Simulation summary

CrRu2Zn (space group P4/mmm) by r2SCAN -> interband ε2 (0.5 eV) 47, interband ε2 (0.75 eV) 33, interband ε2 (1 eV) 35, interband ε2 (1.25 eV) 41, interband ε2 (1.5 eV) 49, interband ε2 (2 eV) 38